Calculated properties

r²SCAN+rVV10 with independent particles and HSE06's gap, at 589 nm run on monoclinic KSbBr4 (C2/c) finished: refractive-index anisotropy Δn at 589 nm (when below the direct energy gap) = 0.117, n at 589 nm (for ħω < direct Eg) = 2.21
r²SCAN+rVV10 with independent particles and HSE06's gap, at 589 nm run on orthorhombic I3Cl (Pmmn) finished: refractive-index anisotropy Δn at 589 nm (when below the direct energy gap) = 1.903, n at 589 nm (for ħω < direct Eg) = 3.04